First-principles data

| Compound | Case | Theory | Remark | ΔE_B(O 1s, initial state) with respect to the pristine-film O average [eV] | Initial-state ΔBE(O 1s) vs. the same atom without the defect [eV] |
|---|---|---|---|---|---|
| a-InGaZnO4 | O atom (bonded to 1 In and 2 Ga; 3.89 Å from the defect) at interstitial H (charge +1; as a hydroxyl; nearest metals Zn at 2.3 Å, Ga at 2.4 Å, Zn at 2.8 Å, In at 3.0 Å and Ga at 3.1 Å) | DFT (r2SCAN) | not checked against measurements; a learned potential made the glass; the structure isn't a minimum in HSE06; includes a lasting rearrangement of the glass; without the cell's charged background, about 0.2 eV higher per unit of positive charge; with the core hole its sign may differ | 0.41 | -0.15 |
| non-crystalline In–Ga–Zn oxide with [In]:[Ga]:[Zn] = 2:1:1 | O atom (bonded to 3 In and 1 Zn; 3.26 Å from the defect) at an O vacancy holding one H (charge +1; as H on metal; the missing O was bonded to 3 In and 1 Zn; nearest metals Zn at 1.9 Å, In at 2.2 Å, In at 2.4 Å, In at 2.6 Å and In at 3.5 Å) | DFT (r2SCAN) | not checked against measurements; a learned potential made the glass; without the cell's charged background, about 0.2 eV higher per unit of positive charge; with the core hole its sign may differ | -0.04 | -0.01 |